Computed values

1. CsTlPb (Cm): r2SCAN, from the Fermi surface mean plasma frequency 2.90 eV
2. Nb3Rh (Pm-3n): r2SCAN, from the Fermi surface mean plasma frequency 3.84 eV
3. K3BaNb4O12 (Im-3m): r2SCAN+rVV10, from the Fermi surface mean plasma frequency 2.89 eV
4. Cu2SnTe2Se (Imm2): r2SCAN+rVV10, from the Fermi surface mean plasma frequency 1.38 eV
5. Ba4Sn2Bi5 (P2/m): r2SCAN+rVV10, from the Fermi surface mean plasma frequency 3.44 eV
6. CsNb2S4 (Pnnm): r2SCAN+rVV10, from the Fermi surface mean plasma frequency 2.10 eV
7. FeCo6 (C2/m): r2SCAN, from the Fermi surface mean plasma frequency 7.46 eV
8. CsPd4Sb12 (Im-3): r2SCAN, from the Fermi surface mean plasma frequency 3.71 eV
9. Ba2In2Bi3 (Cmcm): r2SCAN, from the Fermi surface mean plasma frequency 2.39 eV
10. AuPb3 (I-42m): PBEsol, from the Fermi surface mean plasma frequency 3.96 eV
11. Y2Se (Cmcm): r2SCAN, from the Fermi surface mean plasma frequency 2.58 eV
12. CaMo6Te8 (R-3): r2SCAN+rVV10, from the Fermi surface mean plasma frequency 1.12 eV
13. MgTi3N4 (Cmmm): r2SCAN, from the Fermi surface mean plasma frequency 5.06 eV
14. Er2Ni2In (P4/mbm): r2SCAN, from the Fermi surface mean plasma frequency 3.93 eV
15. NaSn4S8 (F-43m): r2SCAN+rVV10, from the Fermi surface mean plasma frequency 2.53 eV
16. PbTaSe2 (P-6m2): r2SCAN, from the Fermi surface mean plasma frequency 4.04 eV
17. AuGe2 (Pnnm): r2SCAN, from the Fermi surface mean plasma frequency 5.73 eV
18. NaPb4S5 (Immm): r2SCAN+rVV10, from the Fermi surface mean plasma frequency 2.47 eV
19. MgAlSn (I4/mmm): r2SCAN, from the Fermi surface mean plasma frequency 7.19 eV
20. Sc3Se2S2 (C2/m): r2SCAN+rVV10, from the Fermi surface mean plasma frequency 3.19 eV
21. NiPdTe (P4/nmm): r2SCAN+rVV10, from the Fermi surface mean plasma frequency 5.17 eV
22. MgIn5S8 (F-43m): r2SCAN, from the Fermi surface mean plasma frequency 2.81 eV
23. GaSn2Bi (R3m): r2SCAN, from the Fermi surface mean plasma frequency 1.01 eV
24. LaAgSi2 (Cmcm): r2SCAN, from the Fermi surface mean plasma frequency 3.60 eV